DFT results

HSE06 gives V<sub>Hf</sub> in hafnium oxide (HfO<sub>2</sub>) (Pca2<sub>1</sub>) (charge -1, spin 1/2, about C1 symmetry, nucleus: Hf with 7 O at 1.98 to 2.27 Å, 4.59 Å from the atom with the most spin) (remark: the state is in doubt; the electron may be partly the host's own) a N↑ − N↓ in the atom's Voronoi cell of 0.000 electrons.
PBEsol on HSE06 geometries gives interstitial Ta in diamond cubic Si (Fd-3m) (charge 0, spin 1/2, about C3v symmetry, nucleus: Si with 4 Si at 2.32 to 2.48 Å and 1 Ta at 2.46 Å, 2.46 Å from the atom with the most spin, mean of 3 alike) (remark: sensitive to the k-mesh) a N↑ − N↓ in the atom's Voronoi cell of 0.023 electrons.
HSE06 predicts that F on O's site next to a vacancy of Si in alpha-quartz SiO2 (P3221) (charge -2, spin 1/2, about C1 symmetry, nucleus: Si with 4 O at 1.58 to 1.66 Å, 3.54 Å from the atom with the most spin) (remark: HSE06, which gave the structure, may spread the hole too far) has a N↑ − N↓ in the atom's Voronoi cell of 0.013 electrons, a l = 0 projected spin population in the atom's PAW sphere of 0.001 electrons, a p-projected spin magnetization within the atom's PAW sphere of 0.005 electrons and a d-orbital spin population in the atom's PAW sphere of 0.007 electrons.
r2SCAN on HSE06 geometries predicts that Si<sub>i</sub> in zinc-blende Si<sub>0.5</sub>Ge<sub>0.5</sub> (F-43m) (an ordered alloy, charge +1, spin 1/2, about C1 symmetry, nucleus: Si with 3 Ge at 2.35 to 2.49 Å and 1 Si at 2.41 Å, with the most spin) (remark: this charge is never the stable one; sensitive to the k-mesh) has a N↑ − N↓ in the atom's Voronoi cell of 0.355 electrons.
DD-PBE0 on HSE06 geometries gives the F<sub>C</sub>–V<sub>Si</sub> pair in 4H-SiC (P6<sub>3</sub>mc) (4H polytype, charge +1, spin 1, on the hexagonal site of Si and the quasi-cubic site of C, about Cs symmetry, nucleus: Si with 4 C at 1.83 to 1.90 Å, 1.83 Å from the atom with the most spin, mean of 2 alike, the higher in isotropic coupling's size of 2 such) a N↑ − N↓ in the atom's Voronoi cell of 0.012 electrons.
DD-PBE0 on HSE06 geometries gives F<sub>O</sub> in monoclinic ZrO<sub>2</sub> (P2<sub>1</sub>/c) (charge 0, spin 1/2, on the O site with 3 Zr at a mean 2.09 Å, about C1 symmetry, nucleus: Zr with 7 O at 2.06 to 2.29 Å, 5.73 Å from the atom with the most spin) a N↑ − N↓ in the atom's Voronoi cell of 0.009 electrons.
PBEsol on HSE06 geometries predicts that Cu on Ti's site in anatase TiO2 (I41/amd) (charge -1, spin 1, about D2d symmetry, nucleus: Ti with 6 O at 1.90 to 2.01 Å, 3.01 Å from the atom with the most spin, mean of 4 alike) has a N↑ − N↓ in the atom's Voronoi cell of 0.000 electrons.
DD-PBE0 on HSE06 geometries predicts that the Si<sub>N</sub>–H<sub>i</sub> pair in β-Si<sub>3</sub>N<sub>4</sub> (charge -1, spin 1/2, on the N site with 3 Si at a mean 1.74 Å, about C1 symmetry, nucleus: Si with 4 N at 1.71 to 1.74 Å, 4.75 Å from the atom with the most spin) (remark: this charge is never the stable one) has a N↑ − N↓ in the atom's Voronoi cell of 0.008 electrons.